Simulation summary

compound & case & functional & remark & forward intrinsic coercive field (maximum-slope estimate from the switching path) [MV/cm] & intrinsic switching field from the maximum slope of the energy path, backward [MV/cm] \\
\hline
wurtzite GaN with Mg on 4.17% of the cation sites and O on 4.17% of the anion sites & stress-free, one quasi-random Ga46Mg2N46O2 cell, uniform polarization reversal through the layered hexagonal structure & r2SCAN+rVV10 & this method missed its lab check; real films switch at far lower fields & 39.2 & 39.1 \\
polar orthorhombic (Pca21) ZrO2 with Co on 6.25% of the cation sites and compensating vacancies on 3.12% of the O sites & stress-free, one quasi-random Zr30Co2O62 cell, uniform polarization reversal through the tetragonal structure & DFT-PBEsol & the same calculation in r2SCAN+rVV10 missed its lab check; probably an upper bound; real films switch at far lower fields & 7.3 & 3.6 \\
polar o-Hf$_{0.5}$Zr$_{0.5}$O$_2$ with 6.25% of the cations replaced by Sc and 1.56% of the O sites left vacant as compensation & (111)-oriented film at -1% epitaxial strain, biaxial, one Hf$_{15}$Zr$_{15}$Sc$_2$O$_{63}$ special quasirandom structure, uniform switching through the Pbcm phase, oxygen ions passing through the cation planes & DFT-PBEsol & the same calculation in r2SCAN+rVV10 missed its lab check; real films switch at far lower fields & 17.0 & 16.4 \\
wurtzite GaN with Si on 18.8% of the cation sites and compensating vacancies on 6.25% of the cation sites & stress-free, one quasi-random Ga36Si9N48 cell, uniform polarization reversal through the layered hexagonal structure & DFT-PBEsol & the same calculation in r2SCAN+rVV10 missed its lab check; real films switch at far lower fields & 39.7 & 41.3 \\
polar orthorhombic (Pca21) ZrO2 with Bi on 12.5% of the cation sites and compensating vacancies on 3.12% of the O sites & stress-free, one quasi-random Zr28Bi4O62 cell, uniform polarization reversal with oxygen crossing the cation planes, through Pbcm & DFT (r2SCAN) & the same calculation in r2SCAN+rVV10 missed its lab check; real films switch at far lower fields & 15.4 & 13.3 \\
(Zn, Nb)-codoped w-GaN with Zn on 8.33% and Nb on 4.17% of cation sites & σ = 0, Ga$_{42}$Zn$_4$Nb$_2$N$_{48}$ SQS (one configuration), homogeneous P reversal, wurtzite → h-BN-like → inverted wurtzite & DFT (r2SCAN) & the same calculation in r2SCAN+rVV10 missed its lab check; real films switch at far lower fields & 32.5 & 33.3 \\
HfO$_2$ in the polar orthorhombic Pca2_1 phase & stress-free, uniform polarization reversal with oxygen crossing the cation planes, through Pbcm & DFT (LDA) & the same calculation in r2SCAN+rVV10 missed its lab check; real films switch at far lower fields & 18.3 & 18.2 \\
wurtzite Al0.83Sc0.17N with La on 2.08% of the cation sites & stress-free, one quasi-random Al39Sc8LaN48 cell, uniform polarization reversal through the layered hexagonal structure & r2SCAN+rVV10 & this method missed its lab check; real films switch at far lower fields & 22.0 & 22.3 \\
polar Pca2₁ ZrO$_2$ with cation-site Al and anion-site F fractions of 3.12% and 1.56% respectively & σ = 0, Zr$_{31}$AlO$_{63}$F SQS (one configuration), homogeneous P reversal through P4_2/nmc & DFT (LDA) & the same calculation in r2SCAN+rVV10 missed its lab check; real films switch at far lower fields & 10.1 & 10.9 \\
Pca2_1 HfO$_2$:Sn with 6.25% Sn on the cation sublattice and 3.12% uncompensated O vacancies on the O sublattice & stress-free, one Hf$_{30}$Sn$_2$O$_{62}$ SQS, homogeneous ferroelectric reversal, oxygen shifting across the cation planes via the Pbcm phase & DFT (LDA) & the same calculation in r2SCAN+rVV10 missed its lab check; real films switch at far lower fields & 18.0 & 17.5 \\
wurtzite AlN with 16.7% Gd on the cation sublattice & Al$_{40}$Gd$_8$N$_{48}$ SQS (one configuration), (0001) film strained biaxially by 0%, homogeneous +P to -P or reverse switching through the layered hexagonal structure & DFT (LDA) & the same calculation in r2SCAN+rVV10 missed its lab check; real films switch at far lower fields & 33.7 & 33.0 \\
wurtzite AlN with 8.33% B on the cation sublattice & Al$_{44}$B$_4$N$_{48}$ SQS (one configuration), (0001) film strained biaxially by +1%, homogeneous +P to -P or reverse switching through the layered hexagonal structure & r2SCAN+rVV10 & this method missed its lab check; real films switch at far lower fields & 32.5 & 32.5 \\
wurtzite GaN with Sc on 58.3% of the cation sites & stress-free, one quasi-random Sc28Ga20N48 cell, uniform polarization reversal through the layered hexagonal structure & DFT (r2SCAN) & the same calculation in r2SCAN+rVV10 missed its lab check; real films switch at far lower fields & 5.2 & 4.9 \\
Pca2₁ Hf$_{0.5}$Zr$_{0.5}$O$_2$ with 6.25% Ge on the cation sites & (111)-oriented film at -2% epitaxial strain, biaxial, one Hf$_{15}$Zr$_{15}$Ge$_2$O$_{64}$ special quasirandom structure, uniform switching in which polar layers become spacers and vice versa & DFT (LDA) & the same calculation in r2SCAN+rVV10 missed its lab check; real films switch at far lower fields & 7.2 & 7.1 \\
polar orthorhombic (Pca21) ZrO$_2$ with 12.5% Ge on the cation sites, the dopants filling adjacent cation planes in turn, normal to the a axis & no applied stress, Zr$_{28}$Ge$_4$O$_{64}$ supercell, polarization reversed uniformly by way of the tetragonal phase & DFT (r2SCAN) & the same calculation in r2SCAN+rVV10 missed its lab check; real films switch at far lower fields & 29.4 & 15.9 \\
polar o-Hf$_{0.5}$Zr$_{0.5}$O$_2$ with 3.12% of the cations replaced by Mg and 1.56% of the O sites left vacant as compensation & Zr$_{16}$Hf$_{15}$MgO$_{63}$ SQS (one configuration), (111) film strained biaxially by +1%, collective polarization reversal, o-t-o path & DFT-PBEsol & the same calculation in r2SCAN+rVV10 missed its lab check; the tetragonal structure is distorted; real films switch at far lower fields & 11.1 & 10.5 \\
hexagonal wurtzite Al$_{0.67}$Sc$_{0.33}$N with a cation-site Ca fraction of 2.08% and an anion-site O fraction of 2.08% & σ = 0, Al$_{31}$Sc$_{16}$CaN$_{47}$O SQS (one configuration), homogeneous P reversal, wurtzite → h-BN-like → inverted wurtzite & DFT (r2SCAN) & the same calculation in r2SCAN+rVV10 missed its lab check; real films switch at far lower fields & 13.2 & 13.5 \\
polar orthorhombic (Pca21) HfO2 with uncompensated vacancies on 6.25% of the O sites & stress-free, Hf32O60 cell, uniform polarization reversal through the tetragonal structure & DFT (LDA) & the same calculation in r2SCAN+rVV10 missed its lab check; real films switch at far lower fields & 18.0 & 18.0 \\
Pca2₁ ZrO$_2$ with 6.25% Ge on the cation sites & (111)-oriented film at -2% epitaxial strain, biaxial, one Zr$_{30}$Ge$_2$O$_{64}$ special quasirandom structure, uniform switching through the Pbcm phase, oxygen ions passing through the cation planes & r2SCAN+rVV10 & this method missed its lab check; real films switch at far lower fields & 15.3 & 15.7 \\
polar orthorhombic Hf$_{0.5}$Zr$_{0.5}$O$_2$ (space group Pca2_1) with 12.5% of the cations replaced by Lu and 12.5% by Ta & stress-free, one Hf$_{12}$Zr$_{12}$Lu$_4$Ta$_4$O$_{64}$ SQS, homogeneous ferroelectric reversal, oxygen shifting across the cation planes via the Pbcm phase & r2SCAN+rVV10 & this method missed its lab check; real films switch at far lower fields & 16.2 & 16.8 \\
polar Pca2₁ HfO$_2$ with cation-site Ta and anion-site N fractions of 12.5% and 6.25% respectively & stress-free, one Hf$_{28}$Ta$_4$O$_{60}$N$_4$ SQS, homogeneous ferroelectric reversal, oxygen shifting across the cation planes via the Pbcm phase & DFT-PBEsol & the same calculation in r2SCAN+rVV10 missed its lab check; real films switch at far lower fields & 17.5 & 18.0 \\
wurtzite AlN with Sc on 8.33% of the cation sites & (0001) film at -3% biaxial strain, one quasi-random Al44Sc4N48 cell, uniform polarization reversal through the layered hexagonal structure & r2SCAN+rVV10 & this method missed its lab check; real films switch at far lower fields & 49.3 & 49.3 \\
Y-doped polar orthorhombic (Pca2_1) HfO$_2$ with Y on 6.25% of cation sites, compensating vacancies on 1.56% and uncompensated vacancies on 3.12% of the O sites & stress-free, one Hf$_{30}$Y$_2$O$_{61}$ SQS, homogeneous ferroelectric reversal, oxygen shifting across the cation planes via the Pbcm phase & DFT-PBEsol & the same calculation in r2SCAN+rVV10 missed its lab check; an electronic state is unsure; real films switch at far lower fields & 18.7 & 17.4 \\
polar orthorhombic HfO$_2$ (space group Pca2_1) with 3.12% of the cations replaced by La and 3.12% by Nb & σ = 0, Hf$_{30}$LaNbO$_{64}$ SQS (one configuration), homogeneous P reversal through P4_2/nmc & DFT (LDA) & the same calculation in r2SCAN+rVV10 missed its lab check; real films switch at far lower fields & 16.9 & 16.7 \\
polar orthorhombic ZrO$_2$ (space group Pca2_1) with 6.25% of the cations replaced by Lu and 6.25% by Nb & stress-free, one Zr$_{28}$Lu$_2$Nb$_2$O$_{64}$ SQS, homogeneous ferroelectric reversal, oxygen shifting across the cation planes via the Pbcm phase & DFT (LDA) & the same calculation in r2SCAN+rVV10 missed its lab check; real films switch at far lower fields & 14.5 & 14.7 \\
polar o-Hf$_{0.5}$Zr$_{0.5}$O$_2$ with 3.12% of the cations replaced by Zn and 1.56% of the O sites left vacant as compensation & σ = 0, Zr$_{16}$Hf$_{15}$ZnO$_{63}$ SQS (one configuration), homogeneous P reversal through P4_2/nmc & r2SCAN+rVV10 & this method missed its lab check; real films switch at far lower fields & 10.9 & 10.3 \\
polar o-Hf$_{0.5}$Zr$_{0.5}$O$_2$ with 6.25% of the cations replaced by Y and 1.56% of the O sites left vacant as compensation & Hf$_{15}$Zr$_{15}$Y$_2$O$_{63}$ SQS (one configuration), (111) film strained biaxially by +1%, collective polarization reversal, o-t-o path & DFT (LDA) & the same calculation in r2SCAN+rVV10 missed its lab check; real films switch at far lower fields & 9.8 & 8.1 \\
wurtzite GaN with 50% Sc on the cation sublattice & Ga$_{24}$Sc$_{24}$N$_{48}$ SQS (one configuration), (0001) film strained biaxially by +2%, homogeneous +P to -P or reverse switching through the layered hexagonal structure & r2SCAN+rVV10 & this method missed its lab check; real films switch at far lower fields & 10.4 & 10.2 \\
polar o-ZrO$_2$ with 6.25% of the cations replaced by Sc and 1.56% of the O sites left vacant as compensation & Zr$_{30}$Sc$_2$O$_{63}$ SQS (one configuration), (111) film strained biaxially by +3%, collective polarization reversal, o-t-o path & DFT (LDA) & the same calculation in r2SCAN+rVV10 missed its lab check; the polar phase is strongly distorted; probably an upper bound; the tetragonal structure is distorted; real films switch at far lower fields & 9.3 & 7.3 \\
wurtzite AlN with In on 33.3% of the cation sites & (0001) film at +2% biaxial strain, one quasi-random Al32In16N48 cell, uniform polarization reversal through the layered hexagonal structure & DFT (LDA) & the same calculation in r2SCAN+rVV10 missed its lab check; real films switch at far lower fields & 31.2 & 31.6 \\
polar o-Hf$_{0.5}$Zr$_{0.5}$O$_2$ with 6.25% of the cations replaced by Ga and 1.56% of the O sites left vacant as compensation & (001)-oriented film at +2% epitaxial strain, biaxial, one Hf$_{15}$Zr$_{15}$Ga$_2$O$_{63}$ special quasirandom structure, uniform switching through the Pbcm phase, oxygen ions passing through the cation planes & DFT-PBEsol & the same calculation in r2SCAN+rVV10 missed its lab check; real films switch at far lower fields & 17.3 & 15.8 \\
wurtzite AlN with Sc on 33.3% of the cation sites, with the dopants filling adjacent basal planes in turn & stress-free, Al32Sc16N48 cell, uniform polarization reversal through the layered hexagonal structure & DFT (LDA) & the same calculation in r2SCAN+rVV10 missed its lab check; real films switch at far lower fields & 12.8 & 12.8 \\